a single Ir adatom on bare β-Mo2N(001); transition-state theory on rev-vdW-DF2 (remark: the same calculation in r2SCAN+rVV10 missed its lab check on barriers; the adatom is metastable, as it's lower once it enters or rearranges the surface); rate constant k_hop(25 °C) per path, second easiest direction: 4.7e-13 s⁻¹; rate constant k_hop(100 °C) per path, second easiest direction: 3.6e-08 s⁻¹; rate constant k_hop(250 °C) per path, second easiest direction: 0.013 s⁻¹; rate constant k_hop(400 °C) per path, second easiest direction: 16 s⁻¹
single silicon adatom on a bare NiAl(110) surface; transition-state theory on rev-vdW-DF2 with r2SCAN+rVV10's prefactor (remark: the same calculation in r2SCAN+rVV10 missed its lab check on barriers); rate constant k_hop(25 °C) per path, second easiest direction: 110 s⁻¹; rate constant k_hop(100 °C) per path, second easiest direction: 15000 s⁻¹; rate constant k_hop(250 °C) per path, second easiest direction: 4.1e+06 s⁻¹; rate constant k_hop(400 °C) per path, second easiest direction: 9.1e+07 s⁻¹
individual Ge atom on the (211) surface of W; transition-state theory on PBEsol (remark: the same calculation in r2SCAN+rVV10 missed its lab check on barriers); rate constant k_hop(25 °C) per path, second easiest direction: 3.2e-15 s⁻¹; rate constant k_hop(100 °C) per path, second easiest direction: 8.3e-10 s⁻¹; rate constant k_hop(250 °C) per path, second easiest direction: 0.0012 s⁻¹; rate constant k_hop(400 °C) per path, second easiest direction: 3.3 s⁻¹
single Al adatom on bare rutile TiO2(110); transition-state theory on PBEsol with r2SCAN+rVV10's prefactor (remark: the same calculation in r2SCAN+rVV10 missed its lab check on barriers; the adatom is metastable, as it's lower once it enters or rearranges the surface; depends on the slab's thickness); rate constant k_hop(25 °C) per path, second easiest direction: 2.6e-20 s⁻¹; rate constant k_hop(100 °C) per path, second easiest direction: 1.2e-13 s⁻¹; rate constant k_hop(250 °C) per path, second easiest direction: 4.9e-06 s⁻¹; rate constant k_hop(400 °C) per path, second easiest direction: 0.082 s⁻¹
individual Ag atom on the (110) surface of Cu; transition-state theory on PBEsol with r2SCAN+rVV10's prefactor (remark: the same calculation in r2SCAN+rVV10 missed its lab check on barriers); rate constant k_hop(25 °C) per path, second easiest direction: 1.8e-06 s⁻¹; rate constant k_hop(100 °C) per path, second easiest direction: 0.0082 s⁻¹; rate constant k_hop(250 °C) per path, second easiest direction: 120 s⁻¹; rate constant k_hop(400 °C) per path, second easiest direction: 24000 s⁻¹